According to HSE06, Cd on Mg's site in MgZn7Se8 [F-43m] (an ordered alloy, with the pure elements as reservoirs) (remark: not checked against measurements) has a formation energy with the Fermi level at midgap of 1.40 eV, a thermodynamically stable charge state at EF = E_VBM + Eg/2 of 0.00 e and an E_f(q = 0, EF = E_VBM) of 1.40 eV.
According to rev-vdW-DF2 with HSE06 band edges, interstitial Ti in Al7BN8 [Cm] (an ordered alloy, with the pure elements as reservoirs) (remark: a lower state may be missing; the guest may have taken a host atom's site; not checked against measurements) has a formation energy with the Fermi level at midgap of 1.66 eV and a thermodynamically stable charge state at EF = E_VBM + Eg/2 of 2 e.
At the r²SCAN+rVV10 with HSE06 band edges level, a Ni interstitial in MgSe2Zn [P-4m2] (ordered alloy, chemical potentials referenced to the elemental phases) (remark: a lower state may be missing; not checked against measurements) shows a formation energy with the Fermi level at midgap of 1.69 eV and a thermodynamically stable charge state at EF = E_VBM + Eg/2 of 1 e.
According to r²SCAN with HSE06 band edges, Mo on In's site in InAl3P4 [P-43m] (an ordered alloy, in the growth that favours it most, with chemical potentials relative to the elements of -0.66 eV for Mo and 0 eV for In) (remark: not checked against measurements) has a formation energy with the Fermi level at midgap of 2.71 eV.
According to r²SCAN with HSE06 band edges, Sn on P's site in Ga3AlP4 [P-43m] (an ordered alloy, with the pure elements as reservoirs) (remark: not checked against measurements) has a formation energy with the Fermi level at midgap of 2.57 eV and a thermodynamically stable charge state at EF = E_VBM + Eg/2 of -1 e.
According to r²SCAN with HSE06 band edges, an Ag interstitial in C-type La2O3 (Δμi = 0 for all elements, relative to the elemental phases) (remark: a lower state may be missing; not checked against measurements) has a formation energy with the Fermi level at midgap of 2.32 eV and a thermodynamically stable charge state at EF = E_VBM + Eg/2 of 1 e.
According to r²SCAN+rVV10 with HSE06 band edges, Cd-site P in CdMg3Te4 [P-43m] (ordered alloy, chemical potentials referenced to the elemental phases) (remark: not checked against measurements) has a formation energy with the Fermi level at midgap of 3.13 eV and a thermodynamically stable charge state at EF = E_VBM + Eg/2 of 1 e.
At the rev-vdW-DF2 with HSE06 band edges level, K on Hf's site in HfZrO4 [Cmmm] (with the pure elements as reservoirs) (remark: not checked against measurements) shows a formation energy with the Fermi level at midgap of 7.96 eV and a thermodynamically stable charge state at EF = E_VBM + Eg/2 of -3 e.
At the rev-vdW-DF2 with HSE06 band edges level, Ti on In's site in InAl3As4 [P-43m] (an ordered alloy, with the pure elements as reservoirs) (remark: not checked against measurements) shows a formation energy with the Fermi level at midgap of 0.40 eV and a thermodynamically stable charge state at EF = E_VBM + Eg/2 of 1 e.
At the r²SCAN with HSE06 band edges level, Al-site P in Al8As7Sb [F-43m] (ordered-alloy host, Wyckoff position 16e, coordinated by 3 As and 1 Sb (mean bond length 2.49 Å), elemental reservoirs) (remark: not checked against measurements) shows a formation energy with the Fermi level at midgap of 2.52 eV and a thermodynamically stable charge state at EF = E_VBM + Eg/2 of 1 e.
At the r²SCAN with HSE06 band edges level, Na on Ga's site in luzonite Ga3AlAs4 [P-43m] (an ordered alloy, with the pure elements as reservoirs) (remark: not checked against measurements) shows a formation energy with the Fermi level at midgap of 1.93 eV and a thermodynamically stable charge state at EF = E_VBM + Eg/2 of -2 e.
At the r²SCAN with HSE06 band edges level, Li-site Re in ferroelectric LiNbO3 [R3c] (Δμi = 0 for all elements, relative to the elemental phases) (remark: not checked against measurements) shows a formation energy with the Fermi level at midgap of 1.19 eV and a thermodynamically stable charge state at EF = E_VBM + Eg/2 of 4 e.